## cesium lanthanum manganese sulfide CsLaMnS3 (Cmcm)
r²SCAN+rVV10 results
mean Bader basin volume (Cs): 38.6 Å³
mean Bader basin volume (La): 21.1 Å³
mean Bader basin volume (Mn): 13.7 Å³
mean Bader basin volume (S): 35.0 Å³

## titanium niobium germanide Ti3Nb3Ge2 (R32)
r2SCAN results
mean Bader basin volume (Ti): 11.6 Å³
mean Bader basin volume (Nb): 18.3 Å³
mean Bader basin volume (Ge): 21.2 Å³

## lithium protactinium bromide LiPa2Br11 (Ibam)
r²SCAN+rVV10 results
mean Bader basin volume (Li): 4.7 Å³
mean Bader basin volume (Pa): 19.2 Å³
mean Bader basin volume (Br): 40.1 Å³

## scandium platinum silicide Sc3PtSi3 (Pnma)
r2SCAN results
mean Bader basin volume (Sc): 11.4 Å³
mean Bader basin volume (Pt): 25.8 Å³
mean Bader basin volume (Si): 20.1 Å³

## lanthanum sulfide La10S19 (P4_2/n)
r2SCAN results
mean Bader basin volume (La): 20.3 Å³
mean Bader basin volume (S): 25.5 Å³

## Ti9InGa2 intermetallic (P4/mmm)
r2SCAN results
mean Bader basin volume (Ti): 14.3 Å³
mean Bader basin volume (In): 26.6 Å³
mean Bader basin volume (Ga): 23.2 Å³

## TlNdSe2 (R-3m)
r²SCAN+rVV10 results
mean Bader basin volume (Tl): 31.2 Å³
mean Bader basin volume (Nd): 20.1 Å³
mean Bader basin volume (Se): 35.1 Å³

## Sc2Mg3Al3 (P-6m2)
r2SCAN results
mean Bader basin volume (Sc): 14.0 Å³
mean Bader basin volume (Mg): 8.1 Å³
mean Bader basin volume (Al): 32.0 Å³

## Li3MnCl6 (P21/c)
r²SCAN+U results
mean Bader basin volume (Li): 3.9 Å³
mean Bader basin volume (Mn): 9.7 Å³
mean Bader basin volume (Cl): 30.2 Å³

## barium indium selenide Ba3In2Se6 (C2/c)
r²SCAN+rVV10 results
mean Bader basin volume (Ba): 28.8 Å³
mean Bader basin volume (In): 19.2 Å³
mean Bader basin volume (Se): 37.3 Å³

## Ta5VRu6 intermetallic (Immm)
r2SCAN results
mean Bader basin volume (Ta): 13.3 Å³
mean Bader basin volume (V): 10.8 Å³
mean Bader basin volume (Ru): 18.1 Å³

## SrLaZn4 intermetallic (P6/mmm)
r2SCAN results
mean Bader basin volume (Sr): 21.7 Å³
mean Bader basin volume (La): 23.0 Å³
mean Bader basin volume (Zn): 24.8 Å³

## ordered Sr4.5Ca0.5Si3 (I4/m)
r2SCAN results
mean Bader basin volume (Sr): 23.4 Å³
mean Bader basin volume (Ca): 16.8 Å³
mean Bader basin volume (Si): 47.1 Å³

## Zr3Rh2Pd intermetallic (Cmmm)
r2SCAN results
mean Bader basin volume (Zr): 13.9 Å³
mean Bader basin volume (Rh): 22.3 Å³
mean Bader basin volume (Pd): 21.5 Å³

## ruthenium gallium germanide Ru2GaGe (P4/mmm)
r2SCAN results
mean Bader basin volume (Ru): 15.7 Å³
mean Bader basin volume (Ga): 11.0 Å³
mean Bader basin volume (Ge): 11.8 Å³

## Mg2Pt3Al (P-3m1)
r2SCAN results
mean Bader basin volume (Mg): 4.9 Å³
mean Bader basin volume (Pt): 24.9 Å³
mean Bader basin volume (Al): 5.5 Å³

## Ti3TaFe2 intermetallic (P4/mmm)
r2SCAN results
mean Bader basin volume (Ti): 10.3 Å³
mean Bader basin volume (Ta): 22.5 Å³
mean Bader basin volume (Fe): 16.9 Å³

## dysprosium nickel gallium selenide Dy3NiGaSe7 (P6_3)
r2SCAN results
mean Bader basin volume (Dy): 16.6 Å³
mean Bader basin volume (Ni): 11.6 Å³
mean Bader basin volume (Ga): 13.2 Å³
mean Bader basin volume (Se): 29.1 Å³

## CaFe4Sn6 intermetallic (Fmm2)
r2SCAN results
mean Bader basin volume (Ca): 14.6 Å³
mean Bader basin volume (Fe): 13.9 Å³
mean Bader basin volume (Sn): 25.7 Å³

## Sr4PS2 (Cmcm)
r²SCAN+rVV10 results
mean Bader basin volume (Sr): 21.5 Å³
mean Bader basin volume (P): 46.6 Å³
mean Bader basin volume (S): 35.9 Å³

## Hf2PdAl8 intermetallic (P4/mmm)
r2SCAN results
mean Bader basin volume (Hf): 17.0 Å³
mean Bader basin volume (Pd): 32.6 Å³
mean Bader basin volume (Al): 14.9 Å³

## O5 P2 (P4_12_12)
r2SCAN results
mean Bader basin volume (P): 2.5 Å³
mean Bader basin volume (O): 12.6 Å³

## LaInSn2 intermetallic (P4/mmm)
r2SCAN results
mean Bader basin volume (La): 23.2 Å³
mean Bader basin volume (In): 26.6 Å³
mean Bader basin volume (Sn): 30.0 Å³

## Y3InS6 (Cmc21)
r2SCAN results
mean Bader basin volume (Y): 14.7 Å³
mean Bader basin volume (In): 18.8 Å³
mean Bader basin volume (S): 28.9 Å³

## V6WMo5 intermetallic (Immm)
r2SCAN results
mean Bader basin volume (V): 10.6 Å³
mean Bader basin volume (W): 19.4 Å³
mean Bader basin volume (Mo): 17.7 Å³

## holmium rhenium oxide Ho5Re2O12 (C2/m)
r2SCAN results
mean Bader basin volume (Ho): 13.1 Å³
mean Bader basin volume (Re): 10.2 Å³
mean Bader basin volume (O): 13.2 Å³

## Sb1 Se3 Ti1 (Pnma)
r²SCAN+rVV10 results
mean Bader basin volume (Ti): 10.5 Å³
mean Bader basin volume (Sb): 24.9 Å³
mean Bader basin volume (Se): 29.0 Å³

## lithium thallium tin telluride LiTlSnTe2 (C2/m)
r²SCAN+rVV10 results
mean Bader basin volume (Li): 4.0 Å³
mean Bader basin volume (Tl): 32.2 Å³
mean Bader basin volume (Sn): 30.9 Å³
mean Bader basin volume (Te): 45.5 Å³

## barium palladium fluoride BaPd2F6 (I4/mmm)
r2SCAN results
mean Bader basin volume (Ba): 23.9 Å³
mean Bader basin volume (Pd): 14.3 Å³
mean Bader basin volume (F): 14.4 Å³

## Au2Zn2Al (Cmc21)
r2SCAN results
mean Bader basin volume (Au): 24.4 Å³
mean Bader basin volume (Zn): 12.9 Å³
mean Bader basin volume (Al): 7.3 Å³

## lanthanum cobalt gallium nitride La2Co2Ga2N (C2/m)
r2SCAN results
mean Bader basin volume (La): 22.1 Å³
mean Bader basin volume (Co): 15.1 Å³
mean Bader basin volume (Ga): 21.3 Å³
mean Bader basin volume (N): 12.5 Å³

## C18H26F12HgN2P2S2 (P-1)
r²SCAN+rVV10 results
mean Bader basin volume (F): 14.5 Å³